Simulation summary

[DD-PBE0 on HSE06 geometries] zircon (O4SiZr), Al atom occupying a Si lattice site complexed with an Y atom occupying a Zr lattice site, charge -1, spin 1/2, about Cs symmetry, nucleus: Si with 4 O at 1.62 to 1.63 Å, 3.41 Å from the atom with the most spin (remark: the isotropic part lacks core polarization): isotropic ²⁹Si hyperfine coupling a = 0.69 MHz, axial ²⁹Si hyperfine coupling b (A∥ = a + 2b) = -0.31 MHz
[HSE] monoclinic ZrO2 in P21/c, interstitial C, net spin 0 μB at charge +4 and 1 μB at charge +3, in a metastable form at charge +4 (remark: one charge is never the lowest (negative U); the host also self-traps holes; such barriers missed their lab check, and real ones can be far lower): classical capture barrier from the configuration-coordinate curves (hole capture at charge +3) = 0.06 eV, Marcus capture barrier (hole capture at charge +3) = 0.09 eV
[r2SCAN+rVV10] amorphous MgSiO3 network, reaction Mg-O + H2 → Mg-H + H-O of one molecule with one Mg-O bond, at one 2.02 Å bond picked for a low product, with the attacked Mg bonded to 5 O, and the leaving O to 1 Si and 2 Mg at angles of 91° and 137° to the bond, in the product (remark: a learned potential made the glass; other bonds change too): distance from the attacked Mg to the leaving O = 4.23 Å, distance from the attacked Mg to the molecule's attacking H = 1.79 Å, distance from the molecule's attacking H to the transferred H = 5.58 Å, distance from the leaving O to the transferred H = 1.00 Å
[HSE06 on r2SCAN geometries] amorphous In-Ga-Zn oxide (In:Ga:Zn = 2:1:3), O atom (bonded to 2 In and 1 Zn; 3.13 Å from the defect) at an O vacancy holding one H (charge +1; as H on metal; the missing O was bonded to 3 In; nearest metals In at 2.1 Å, In at 2.2 Å, In at 2.6 Å, Ga at 2.7 Å and Ga at 3.2 Å) (remark: such values missed their lab check; a learned potential made the glass): quadrupole coupling C_Q of ¹⁷O = 3.31 MHz
[PBE0-D3(BJ)//ωB97X-D3(BJ)] pre-reaction complex of the gas-phase ligand exchange TiH3Br + BH3 → TiH4 + BH2Br, singlet (remark: not checked against measurements): enthalpy at 298 K relative to the separated reactants = -261.6 kJ/mol
[DD-r2SCAN] rutile O2Ti in P4_2/mnm, Fe atom occupying a Ti lattice site, net spin 5 μB at charge -1 and 4 μB at charge -2 (remark: depends on the cell's size; the host also self-traps holes; such barriers missed their lab check, and real ones can be far lower): classical capture barrier from the configuration-coordinate curves (hole capture at charge -2) = 1.22 eV
[DD-PBE0] oxygen vacancy in amorphous In–W–O (In:W = 14:1) (remark: a learned potential made the glass; leaves out levels buried in the valence band; some of its traps are shallow in r2SCAN, and may ionise in a larger cell): standard deviation over sites of the filled Kohn-Sham defect level (charge 0) = 0.42 eV
[GGA-PBEsol] antipolar orthorhombic (Pbca) Hf0.5Zr0.5O2 with Tb on 12.5% of the cation sites and compensating vacancies on 3.12% of the O sites, stress-free, one quasi-random Hf14Zr14Tb4O62 cell (remark: not checked against measurements; 4f levels left out): calculated band gap (counting any defect levels) = 3.73 eV
[HSE] alpha-Al2O3, interstitial Mo, charge +1, spin 1/2, about Ci symmetry, nucleus: Al with 6 O at 1.80 to 2.17 Å and 1 Mo at 2.26 Å, 2.26 Å from the atom with the most spin, mean of 2 alike (remark: the isotropic part lacks core polarization): isotropic ²⁷Al hyperfine coupling a = -24.5 MHz, axial ²⁷Al hyperfine coupling b (A∥ = a + 2b) = 0.70 MHz
[r2SCAN+rVV10//rev-vdW-DF2] the reaction CH3OH* → CH2OH* + H* on Rh(211) precovered with 1.7 (EtCp) per nm², 1.78 nm² cell (remark: the same calculation in rev-vdW-DF2 missed its lab check on clean surfaces' barriers; the slab's lower magnetic state isn't used): activation barrier from the adsorbed reactant = 0.50 eV, reverse activation barrier from the separately adsorbed products = 0.87 eV
[r2SCAN on r2SCAN+rVV10 geometries] fluorinated wurtzite ZnO(10-10), with 11.9 F per nm², Cl atom (bonded to Hf; Cl-Hf 2.41 Å) of intact adsorbed HfCl4, coverage 0.75 per nm² (remark: the surface is metastable, as it has a lower form; at best metastable, as a reacted form is lower; a bond of the surface opens): Bader charge of Cl (ground state) = -0.63 e, Bader charge of Cl (with the core hole, counting its charge) = 0.06 e, adsorbate's gain of Bader electrons with the core hole (which overstates the charge transfer) = 0.22
[PBEsol on r2SCAN geometries] ZrB2 in P6/mmm, La migration by the vacancy mechanism, on Zr's site, paired with a vacancy of Zr (remark: the same calculation in r2SCAN missed its lab check; may not be converged with the cell's size): activation energy of diffusion at a fixed vacancy concentration = 5.93 eV
[r2SCAN molecular dynamics] initially adsorbate-free Mo(110) slab with Br added at an areal density of 1.2 nm⁻², recoil ejection of MoBr from the surface, kick along the outward normal to the group MoBr as a whole with ligands that it shared with its neighbours, which has 10 Mo-Mo and 2 Br-Mo bonds to the surface and whose Mo lies 2.09 Å below the highest atom, 0.84 nm² cell at 0 K, one trajectory after a recoil of 9.467 eV: rise of the MoBr (at 172.03 fs) = 3.52 Å, rise of the MoBr (at 232.03 fs) = 4.03 Å, rise of the MoBr (at 316.03 fs) = 4.50 Å
[ωB97M-V/C-PCM//B3LYP-D4] the aqueous cleavage of the Si-F bond of Si(SiH3)3-F (a cluster model of silicon after a halogen's etch) by water, 6 further explicit waters, in pure water, associative path (remark: this method missed its lab check; the change with temperature is unreliable; rough, as its top isn't a saddle): log10 of the Eyring rate per bond in s⁻¹ (80 °C, in pure water) = -0.6, log10 of the Eyring rate per bond in s⁻¹ (160 °C, in pure water) = 0.1
[a mean-field microkinetic model on optB88-vdW//rev-vdW-DF2 (worse than guessing on published processes)] thermal ALD of Ru on Ru(10-15) from Ru(PhEt)(chd), then O2, then H2, doses: 10 Pa for 2 s then 100 Pa for 10 s then 100 Pa for 10 s, with 5 s purges, PhEt: ethylbenzene, chd: 1,3-cyclohexadiene (remark: this model missed its lab check; every site acts as a step edge in the model; the precursor already loosens a ligand as it lands; the model has no sink for the precursor's carbon, so any that stays limits growth; unlimited, CVD-like growth from an endless supply of gas, with solid C favoured; not yet steady): net Ru growth per cycle (200 °C) = 0.56 atoms/nm²
[harmonic transition-state theory on r2SCAN+rVV10//rev-vdW-DF2] reaction Ni(CH2CHCH)(Cp)* → Ni(Cp)* + CH2CHCH* on Al-terminated NiAl(100) (remark: the same calculation in rev-vdW-DF2 missed its lab check on barriers; an earlier saddle may be higher): log10 of the forward rate constant in s⁻¹ (200 °C) = 11.4, log10 of the forward rate constant in s⁻¹ (300 °C) = 11.8, log10 of the forward rate constant in s⁻¹ (400 °C) = 12.1, log10 of the backward rate constant in s⁻¹ (300 °C, per site at unit coverages) = 3.5
[DD-r2SCAN] 3C-CSi in F-43m, Be atom occupying a Si lattice site, net spin 2 μB at charge 0 and 1 μB at charge -1 (remark: the spin is unsure; the carrier changes its orbital on the way; from an extrapolated curve; such barriers missed their lab check, and real ones can be far lower): Marcus capture barrier (electron capture at charge 0) = 1.27 eV, classical capture barrier from the configuration-coordinate curves (hole capture at charge -1) = 0.05 eV, Marcus capture barrier (hole capture at charge -1) = 0.01 eV
[rev-vdW-DF2] bare Pt(111) surface, ordered monolayer of the phosphonic acid C10H6F17O3P (R-PO(OH)2 → RPO3H* + ½ H2, R = 1H,1H,2H,2H-perfluorodecyl), 3 molecules per nm², 1 per cell: number of gauche bonds in the tails = 0 per cell, mean number of bonds to the surface = 2 per molecule, mean bond length from the molecule's O to the surface's Pt = 2.17 Å
[LAK on r2SCAN geometries] amorphous In-Ga-Zn oxide (In:Ga:Zn = 10:1:1), O atom (bonded to 1 In and 3 Zn; 3.45 Å from the defect) at an O vacancy (charge 0; the missing O was bonded to 3 In and 1 Zn; nearest metals In at 2.1 Å, In at 2.1 Å, Zn at 2.6 Å, In at 2.9 Å and Zn at 3.7 Å) (remark: such values missed their lab check; a learned potential made the glass): quadrupole coupling C_Q of ¹⁷O = -2.19 MHz
[rev-vdW-DF2] tmeda adsorbed on Co/Si-terminated CoSi2(110), tmeda: tetramethylethylenediamine: zero-point energy change on adsorption = 0.12 eV, net Bader charge on the adsorbate = 0.10 e, work function change on adsorption (one adsorbate per 1.21 nm²) = -1.48 eV, highest harmonic wavenumber of the adsorbate = 3041 cm-1
[HISS] O interstitial near where Al2O3 meets the (0001) face of Al0.25Ga0.75N, 0.5 Å into the Al0.25Ga0.75N from interface 1, the Ga face, (0001), of Al0.25Ga0.75N against Al2O3, bonded to 1 Al + 3 Ga at charge +2, bonded to 1 Al + 2 Ga at charge -2 (remark: one site in one model; a metastable level in HSE06; includes a wider rearrangement of the stack; its depth differs with its charge; the same calculation in HSE06 missed its lab check): transition level above valence band of Al0.25Ga0.75N (0/-1) = 3.90 eV
[TASK on r2SCAN+rVV10 geometries] γ-InSe (R3m) with Si on 3.12% of the In sites (5.3×10²⁰ cm⁻³), bulk layered crystal, periodic array of neutral dopants, site beside 3 Se and 1 In (in its layer's upper half, along z), at the undoped r2SCAN+rVV10 lattice, site symmetry 3m, no spin-orbit coupling (remark: not checked against measurements; another form is close in energy, and other methods may prefer it): number of free electrons per dopant = 1
[binary-encounter-Bethe (BEB) theory on Hartree-Fock orbitals with an ωB97M-V threshold] gaseous Ti(NCO)(NMe2)3, name: tris(dimethylamido)(isocyanato)titanium (remark: not checked against measurements): total electron-impact ionization cross section at 10 eV = 0.941 Å², total electron-impact ionization cross section at 12 eV = 2.06 Å², total electron-impact ionization cross section at 15 eV = 4.31 Å², total electron-impact ionization cross section at 20 eV = 10.2 Å², total electron-impact ionization cross section at 30 eV = 19.8 Å², total electron-impact ionization cross section at 50 eV = 28.3 Å²
[rev-vdW-DF2//r2SCAN+rVV10] Si2H6/hexagonal La2O3(0001) (clean), coverage 0.83 per nm², intact (remark: not checked against measurements; at best metastable, as a reacted form is lower in r2SCAN+rVV10): adsorption energy (negative if bound) = -0.47 eV
[r2SCAN molecular dynamics] a-SiO2 surface at a free OH coverage of 1.4 per nm², one impact of a neutral 25 eV Cl atom, incident along the normal, on a line that passes 0.34 Å from O 0.6 Å below the top and 1.46 Å from Si 1.2 Å below the top, slab at 0 K, depths below the host's highest atom, negative above it (remark: the slab is thin for this impact; one trajectory, not a mean; a learned potential made the glass): depth of the projectile (at 37.7 fs) = 0.39 Å, depth of the projectile (at 53.5 fs) = 0.80 Å, depth of the projectile (at 95.8 fs) = 1.55 Å, depth of the projectile (at 170 fs) = 1.37 Å, depth of the projectile (at 207.2 fs) = 0.79 Å, depth of the projectile (at 265.7 fs) = 0.01 Å
[r²SCAN] Au-for-Pd substitution in amorphous Pd80Si20, mean over sites (remark: a learned potential made the glass): Bader charge of Au = -0.36 e, Bader volume of Au = 17.9 Å³, magnetic moment of Au = 0 μB, distance from Au to its nearest atom = 2.53 Å
[LC-ωPBE-D3(BJ)/SMD//B3LYP-D4] the aqueous cleavage of the Si-C bond of SiF3-CH2F (a cluster model of a low-k film, as made or after a plasma) by water, 3 further explicit waters, in pure water, associative path (remark: this method missed its lab check): Gibbs energy of the reactant complex relative to the separated reactants (25 °C) = 29.9 kJ/mol, Gibbs energy of the first transition state relative to the separated reactants (Si-O forms and H transfer, 25 °C) = 41.4 kJ/mol, Gibbs energy of the intermediate relative to the separated reactants (adduct, 25 °C) = 3.1 kJ/mol, Gibbs energy of the second transition state relative to the separated reactants (Si-C breaks and H transfer, 25 °C) = 128.2 kJ/mol, Gibbs energy of the product complex relative to the separated reactants (25 °C) = -94.9 kJ/mol
[LAK on r2SCAN geometries] melt-quenched amorphous InGaZnO4 (quench rate 270 K/ps), In atom (neighbours O at 2.06, 2.07, 2.15, 2.27 and 2.36 Å; nearest metal Zn at 3.05 Å; 5.45 Å from the defect) at an O vacancy holding one H (charge 0; as H on metal; the missing O was bonded to 2 In, 1 Ga and 1 Zn; nearest metals In at 2.1 Å, Zn at 2.2 Å, In at 2.3 Å, Ga at 3.2 Å and Ga at 3.4 Å) (remark: not checked against measurements; a learned potential made the glass; it may ionize in a larger cell; the isotropic part lacks core polarization; this form is never the stable one in HSE06): isotropic ¹¹⁵In hyperfine coupling = 86.0 MHz, principal ¹¹⁵In hyperfine value (smallest in size) = 84.0 MHz, principal ¹¹⁵In hyperfine value (middle in size) = 84.0 MHz, principal ¹¹⁵In hyperfine value (largest in size) = 88.0 MHz
[harmonic transition-state theory on RPBE//rev-vdW-DF2] the reaction SiCl3N(C(CH3)(NCH3))(CH3)* → Me-amd* + SiCl3* on Ni/Si-terminated NiSi(010) (axes b < a < c), Me-amd: N,N'-dimethylacetamidinate (remark: a lower, chelated state may have been missed; may include a sideways shift of the top layer, which this method favours; the saddle is mainly another motion than the bond's breaking): log10 of the forward rate constant in s⁻¹ (200 °C) = -2.3, log10 of the forward rate constant in s⁻¹ (300 °C) = 0.4, log10 of the forward rate constant in s⁻¹ (400 °C) = 2.2
[transition-state theory on r2SCAN+rVV10] amorphous La2Si2O7 network, reaction Si-O + NH3 → Si-NH2 + H-O of one molecule with one Si-O bond, at one 1.71 Å bond picked as typical, with the attacked Si bonded to 4 O, and the leaving O to 2 Si and 1 La at angles of 88° and 127° to the bond (remark: not checked against measurements; a learned potential made the glass; other bonds change too; may be several orders of magnitude too high; the search is unsure in glasses with a metal; the highest of 2 saddles; rough, as the saddle's unstable mode wasn't resolved; includes a lasting rearrangement of the glass; a higher saddle may lie on the way; no tunnelling or back reaction): log10 of the rate per bond in s⁻¹ (in equilibrium with the gas at 1 bar, 25 °C) = -29.9
[RPBE//r2SCAN+rVV10] bare β-Ga2O3(010), etch step *GaF + HF(g) → *GaF-F + H (on 1 O), where F is shared with Ga (HF splitting its H-F bond; once the site has reacted with 1 HF), 1.37 nm² cell (remark: not checked against measurements; other bonds change too; the surface is metastable, as it has a lower form): energy of the same dissociation (from the separated reactants to its lowest product found, which may be bonded otherwise than in the equation) = -0.95 eV
[HISS] Ga DB backed by three As atoms near the GaAs(110)/HfO2 interface, 1.0 Å into the GaAs from interface 1, the upper (110) face of GaAs against HfO2, total charge 0, reaction: Ga-H → bare Ga + H in a nearby bond (remark: one path at one site in one model; the bonds that change differ from those named; not checked against measurements): forward barrier = 1.98 eV, reverse barrier = 0.65 eV, reaction energy (final less initial state) = 1.33 eV